non-crystalline In-Zn oxide of metal composition In:Zn = 2:1, In atom (bonded to 6 O at 2.09 to 2.40 Å), quenched sample no. 6, free of defects | r2SCAN with semicore states (remark: such values missed their lab check, which had only other elements; a learned potential made the glass) | ¹¹⁵In C_Q -280 MHz